Computed values

Within HSE06 hybrid DFT, W-site Mg in free-standing 2H-WS2 single layer (remark: such sites, shapes and spins missed their lab check) is found to have a total spin magnetization for charge state +1 of 1 μ_B, a d(Mg–S) to the nearest neighbour at q = +1 of 2.50 Å, a Bader charge of the Mg atom in charge state +1 of 1.68 e, a d(Mg–S) to the nearest neighbour at q = 0 of 2.51 Å, a Bader charge of the Mg atom in charge state 0 of 1.68 e and a total spin magnetization for charge state -1 of 1 μ_B. In-substitutional Se in freestanding ML InSe was studied in HSE06 hybrid DFT (remark: such sites, shapes and spins missed their lab check), where its total spin magnetization for charge state +2 equals 1 μ_B, its total spin magnetization for charge state +1 equals 0.0 μ_B, its total spin magnetization for charge state 0 equals 1 μ_B, its total spin magnetization for charge state -1 equals 0.0 μ_B and its total spin magnetization for charge state -2 equals 1 μ_B. Within HSE06 hybrid DFT, an O vacancy with 2 of its neighboring O swapped for 2 N, near the a-SiO2/a-InGaZnO4 interface (0.8 Å deep in a-InGaZnO4, measured from interface 1) (remark: one site in one model) is found to have a net spin moment, q = +1 of 1 μ_B and a largest Hirshfeld-projected spin on any one atom, an N atom, charge state +1 of 0.60 μ_B. a near-interface In vacancy with H incorporated in an amorphous Al2O3/bixbyite In2O3(001) stack (site in bixbyite In2O3, depth 3.7 Å, origin at interface 1) was studied in HSE06 hybrid DFT (remark: one site in one model), where its net spin moment, q = +1 equals 1 μ_B, its shortest bond distance from the H atom, to a neighbouring O, charge state +1 equals 0.967 Å, its q_IAO(H), charge state +1 equals 0.40 e and its largest Hirshfeld-projected spin on any one atom, an O atom, charge state +1 equals 0.49 μ_B. Within HSE06 hybrid DFT, a Ge dangling bond (backed by three O) near the interface of GeO2 on Ge(001) (3.6 Å into the amorphous GeO2 from interface 2) (remark: one site in one model) is found to have a net spin moment, q = 0 of 1 μ_B, a shortest bond distance from the Ge atom, to a neighbouring O, charge state 0 of 1.748 Å, a q_IAO(Ge), charge state 0 of 1.24 e and a largest Hirshfeld-projected spin on any one atom, an Ge atom, charge state 0 of 0.56 μ_B. Within HSE06 hybrid DFT, a near-interface Si dangling bond (Ge, O and Si back bonds) with extra S in HfO2/SiO2/Si0.75Ge0.25(001) (Si0.75Ge0.25 strained to Si) (depth 0.6 Å in Si0.75Ge0.25 from interface 1, upper Si0.75Ge0.25(001)/SiO2 interface) (remark: one site in one model; the passivant also bonds to other atoms; the defect moves or rebonds away from this site) is found to have a net spin moment, q = +1 of 0.00 μ_B, a shortest bond distance from the S atom, to a neighbouring Si, charge state +1 of 2.058 Å and a q_IAO(S), charge state +1 of -0.36 e. Within HSE06 hybrid DFT, a regular C-C bond with added 2 H near the interface of SiO2 on the polar faces of 4H-SiC (model 4) (d = 1.1 Å into 4H-SiC, interface 1: SiO2/Si-face 4H-SiC(0001)) (remark: one site in one model; the defect moves or rebonds away from this site) is found to have a net spin moment, q = 0 of 0.00 μ_B. Within HSE06 hybrid DFT, F_Se substitutional impurity in unsupported Janus monolayer MoSSe with 2H structure (remark: the spin is unsure; such sites, shapes and spins missed their lab check) is found to have a total spin magnetization for charge state -1 of 2 μ_B. an O vacancy with extra NH, near the a-Al2O3/a-InGaZnO4 interface (0.4 Å deep in a-Al2O3, measured from interface 2) was studied in HSE06 hybrid DFT (remark: one site in one model; the passivant doesn't stay bonded at the defect), where its net spin moment, q = +3 equals 1 μ_B and its largest Hirshfeld-projected spin on any one atom, an N atom, charge state +3 equals 0.62 μ_B. Within HSE06 hybrid DFT, an H interstitial near where pseudomorphic Al0.5Ga0.5N meets the (0001) face of GaN (GaN side of interface 1 ((0001) Ga face, adjoining Al0.5Ga0.5N), distance 5.3 Å, bonded neighbors 1 N for charge +1 and 3 Ga for charge -1) (remark: one site in one model) is found to have a net spin moment, q = -1 of 0.00 μ_B, a shortest bond distance from the H atom, to a neighbouring Ga, charge state -1 of 1.834 Å and a q_IAO(H), charge state -1 of -0.25 e. Within HSE06 hybrid DFT, interstitial H near the interface of Si0.75Ge0.25 strained to Si(001) (depth 1.3 Å in Si0.75Ge0.25 (interface 1), 2-fold Si coordination for q = +1, 1-fold for q = -1) (remark: one site in one model; its depth differs with its charge) is found to have a net spin moment, q = +1 of 0.00 μ_B, a shortest bond distance from the H atom, to a neighbouring Si, charge state +1 of 1.59 Å and a q_IAO(H), charge state +1 of -0.13 e. Within HSE06 hybrid DFT, interstitial H near the interface of SiO2 on Si(001) under 1.5% biaxial tension (depth of 5.5 Å in amorphous SiO2 from interface 1, 1 O neighbor(s) in charge state +1, 1 Si neighbor(s) in charge state -1) (remark: one site in one model) is found to have a net spin moment, q = +1 of 0.00 μ_B, a shortest bond distance from the H atom, to a neighbouring O, charge state +1 of 1.045 Å and a q_IAO(H), charge state +1 of 0.40 e. Within HSE06 hybrid DFT, missing O atom with F added, near the boundary of amorphous HfO2 on amorphous In3GaZn2O8 (6.4 Å deep in a-In3GaZn2O8, measured from interface 1) (remark: one site in one model) is found to have a net spin moment, q = +1 of 0.00 μ_B, a shortest bond distance from the F atom, to a neighbouring Ga, charge state +1 of 1.959 Å and a q_IAO(F), charge state +1 of -0.51 e. Within HSE06 hybrid DFT, the H adatom on free-standing monolayer SnSe (puckered) (remark: such sites, shapes and spins missed their lab check) is found to have a total spin magnetization for charge state +1 of 0.0 μ_B, a d(H–Sn) to the nearest neighbour at q = +1 of 1.70 Å, a height of the H atom above the outermost atomic plane (q = +1) of 1.08 Å, a Bader charge of the H atom in charge state +1 of -0.26 e, a total spin magnetization for charge state 0 of 1 μ_B and a d(H–Sn) to the nearest neighbour at q = 0 of 1.78 Å. an O vacancy with 2 of its neighboring O swapped for 2 N, near the a-HfO2/a-In2O3 interface (2.0 Å deep in a-HfO2, measured from interface 1) was studied in HSE06 hybrid DFT (remark: one site in one model), where its net spin moment, q = +1 equals 1 μ_B and its largest Hirshfeld-projected spin on any one atom, an N atom, charge state +1 equals 0.73 μ_B. Within HSE06 hybrid DFT, an N dangling bond (backed by three Ga) with added H near the interface of Al2O3 on GaN(0001) (N-face GaN(000-1)/Al2O3, interface no. 2, 1.2 Å on the GaN side) (remark: one site in one model) is found to have a net spin moment, q = 0 of 0.00 μ_B. W on Mo's site in free-standing monolayer 2H-MoSe2 was studied in HSE06 hybrid DFT (remark: such sites, shapes and spins missed their lab check), where its total spin magnetization for charge state 0 equals 0.0 μ_B, its d(W–Se) to the nearest neighbour at q = 0 equals 2.52 Å and its Bader charge of the W atom in charge state 0 equals 1.20 e. a Si dangling bond (backed by two N and one O) with added H near the interface of Si4O5N2 on Si(001) (4.1 Å into the amorphous Si4O5N2 from interface 1) was studied in HSE06 hybrid DFT (remark: one site in one model), where its net spin moment, q = 0 equals 0.00 μ_B. an adatom of Ti on free-standing monolayer PdSe2 (pentagonal) was studied in HSE06 hybrid DFT (remark: the spin is unsure; such sites, shapes and spins missed their lab check), where its total spin magnetization for charge state 0 equals 0.0 μ_B. Within HSE06 hybrid DFT, interstitial H near the a-Al2O3/a-InGa3Zn2O8 interface (amorphous Al2O3 layer, 0.6 Å away from interface 1, bonded to 1 oxygen atom(s) when the charge is +1 and 2 when it is -1) (remark: one site in one model) is found to have a net spin moment, q = +1 of 0.00 μ_B, a shortest bond distance from the H atom, to a neighbouring O, charge state +1 of 0.971 Å and a q_IAO(H), charge state +1 of 0.38 e. Within HSE06 hybrid DFT, Ag on Te's site in free-standing monolayer 2H-MoTe2 (remark: such sites, shapes and spins missed their lab check) is found to have a total spin magnetization for charge state +1 of 0.0 μ_B, a d(Ag–Mo) to the nearest neighbour at q = +1 of 2.85 Å, a Bader charge of the Ag atom in charge state +1 of -0.02 e, a total spin magnetization for charge state 0 of 1 μ_B, a d(Ag–Mo) to the nearest neighbour at q = 0 of 2.83 Å and a Bader charge of the Ag atom in charge state 0 of -0.04 e. Within HSE06 hybrid DFT, trivalent Si center back-bonded to two Si atoms and one O atom near the Si(001)/HfO2 interface (0.5 Å into the silicon from its upper (001) interface with HfO2 (interface 1)) (remark: one site in one model) is found to have a net spin moment, q = -1 of 0.00 μ_B, a shortest bond distance from the Si atom, to a neighbouring O, charge state -1 of 1.743 Å and a q_IAO(Si), charge state -1 of 0.19 e. Within HSE06 hybrid DFT, interstitial O near the orthorhombic HfO2(100)/amorphous SiO2 interface (1.3 Å into the amorphous SiO2 from interface 1, bonded to 1 O + 1 Si at charge 0, bonded to 1 Hf + 1 Si at charge -2) (remark: one site in one model) is found to have a net spin moment, q = 0 of 0.00 μ_B, a minimum bond length at the O atom (O–O bond), charge state 0 of 1.42 Å and a q_IAO(O), charge state 0 of -0.45 e. interstitial H near the interface of HfO2/SiO2 on Si(110) (2.7 Å into the amorphous SiO2 from interface 3, the second interface of SiO2 with HfO2, bonded to 1 O at charge +1, bonded to 2 Hf at charge -1) was studied in HSE06 hybrid DFT (remark: one site in one model; its depth differs with its charge), where its net spin moment, q = +1 equals 0.00 μ_B, its shortest bond distance from the H atom, to a neighbouring O, charge state +1 equals 0.961 Å and its q_IAO(H), charge state +1 equals 0.40 e. Within HSE06 hybrid DFT, Ga-substitutional Al in freestanding ML GaTe (remark: such sites, shapes and spins missed their lab check) is found to have a total spin magnetization for charge state +1 of 1 μ_B, a d(Al–Ga) to the nearest neighbour at q = +1 of 2.55 Å, a Bader charge of the Al atom in charge state +1 of 1.83 e, a total spin magnetization for charge state 0 of 0.0 μ_B, a d(Al–Ga) to the nearest neighbour at q = 0 of 2.49 Å and a Bader charge of the Al atom in charge state 0 of 1.87 e. Within HSE06 hybrid DFT, an O vacancy with 2 of its neighboring O swapped for 2 N, near the a-Al2O3/a-In3GaZn2O8 interface (0.4 Å deep in a-Al2O3, measured from interface 1) (remark: one site in one model) is found to have a net spin moment, q = 0 of 0.00 μ_B. Within HSE06 hybrid DFT, Mo-substitutional Re in freestanding ML MoSi2N4 (remark: such sites, shapes and spins missed their lab check) is found to have a total spin magnetization for charge state +1 of 0.0 μ_B, a d(Re–N) to the nearest neighbour at q = +1 of 2.05 Å and a Bader charge of the Re atom in charge state +1 of 1.72 e. H at an interstitial site near the interface between (0001)-oriented 4H-SiC and its Al2O3 overlayer (4.9 Å into the amorphous Al2O3 from interface 1, the Si face, (0001), of 4H-SiC against Al2O3, bonded to 1 O at charge +1, bonded to 2 Al at charge -1) was studied in HSE06 hybrid DFT (remark: one site in one model), where its net spin moment, q = +1 equals 0.00 μ_B, its shortest bond distance from the H atom, to a neighbouring O, charge state +1 equals 0.965 Å and its q_IAO(H), charge state +1 equals 0.38 e. a Ge dangling bond with mixed back-bonding (two Si, one Ge) near SiO2-covered relaxed Si0.75Ge0.25(001) (0.9 Å from interface 1 on the Si0.75Ge0.25 side) was studied in HSE06 hybrid DFT (remark: one site in one model), where its net spin moment, q = 0 equals 1 μ_B, its shortest bond distance from the Ge atom, to a neighbouring Si, charge state 0 equals 2.399 Å, its q_IAO(Ge), charge state 0 equals -0.11 e and its largest Hirshfeld-projected spin on any one atom, an Ge atom, charge state 0 equals 0.60 μ_B. interstitial H near the a-Al2O3/a-SiO2 interface (depth of 1.5 Å in amorphous SiO2 from interface 2, 1 O neighbor(s) in charge state +1, 1 Al neighbor(s) in charge state -1) was studied in HSE06 hybrid DFT (remark: one site in one model; its depth differs with its charge), where its net spin moment, q = -1 equals 0.00 μ_B, its shortest bond distance from the H atom, to a neighbouring Al, charge state -1 equals 1.62 Å and its q_IAO(H), charge state -1 equals -0.27 e. Within HSE06 hybrid DFT, O-vacancy defect near the interface of an amorphous HfO2 film on amorphous InGaZnO4 (6.4 Å from interface 1 in a-InGaZnO4, coordinated by 1 Ga, 2 In and 1 Zn) (remark: one site in one model) is found to have a net spin moment, q = +1 of 1 μ_B, a minimum Zn-In distance across the vacancy (q = +1) of 3.14 Å and a largest Hirshfeld-projected spin on any one atom, an Zn atom, charge state +1 of 0.34 μ_B. Within HSE06-D3(BJ) on r2SCAN+rVV10 geometries, a single Cl atom on a pristine freestanding h-BN monolayer (permeation TS) (remark: bonds of the sheet break open) is found to have a total magnetic moment μ_tot (spin contribution) of 1 μ_B and a calculated Γ-point energy gap Eg in a supercell with 72 sheet atoms of 2.65 eV.